Calculated properties

When hexagonal lanthanum oxysulfide is calculated with PBE0, the theoretical direct band gap is 5.12 eV.
When BaHgS2 [Pmc21, #26] is calculated with RPBE, the theoretical direct band gap is 1.32 eV.